DFT results

Formula & Symmetry & System & Method & Result \\
\hline
TaP & I4$_1$md & freestanding NW (wire axis ∥ [110], D = 0.92 nm), longitudinal transport at 300 K, one 20-atom Ta$_{10}$P$_{10}$ unit per period, from projections onto atom-centered spheres & r²SCAN & ballistic conductance fraction at undercoordinated sites 76.0 % \\
NiSi$_2$ & Fm$\bar{3}$m & free-standing (111) nanofilm (thickness 1.24 nm), 12 atomic planes, both surfaces ending in Si 0.78 Å above the adjacent Ni plane as cut, ordered Cl overlayer adsorbed on the upper surface at 8 atoms nm⁻², current in the [10$\bar{1}$] direction at 300 K, from atomic-sphere projections & r²SCAN & fraction of the ballistic conductance carried by layer 12 from the top (Si) 9.3 % \\